{"compound": "Ta3Os2RuFe3Zn3", "space_group": "Imm2", "method": "DFT-PBEsol", "density of states within about 0.4 eV of the Fermi level [states/eV per atom]": 0.859, "spin polarisation near the Fermi level [%]": -44.11, "highest zone-centre vibration of the computed cell [cm⁻¹]": 246.4, "largest spin moment on one atom [μB]": 0.782, "energy of mixing from TaRuFeZn and TaOsFeZn in the F-43m structure [meV/atom]": -0.787}
{"compound": "Pt7Ni2", "space_group": "P-31m", "system": "(11-20) in-plane biaxial strain of +2.4%", "method": "PBEsol+SOC", "density of states within about 0.2 eV of the Fermi level [states/eV per atom]": 1.678, "largest spin moment on one atom [μB]": 0.802, "largest orbital moment on one atom, in size [μB]": 0.084}
{"compound": "ordered In0.5Ga1.5Sb", "space_group": "P-3m1", "method": "DFT-PBEsol", "bulk modulus [GPa]": 47}
{"compound": "LaYO2", "space_group": "R-3m", "system": "at a pressure of 1.5 GPa", "method": "DFT-r2SCAN", "change in volume [%]": -1.487}